Simulation summary

Within PBEsol, the band of the Si-O stretch of OH bonded to Hf and Si (one mode per cell) at the reacting site before the step O-HfI3* + H2O → O-HfI2(OH)* + HI (earlier: HfI4 binds at O-H and loses I as HI) on α-cristobalite SiO2(101) surface with 4.9 single silanol groups per nm² (1.6 nm² cell) is found to have a mean length of the bonds involved in the stretch of 1.689 Å.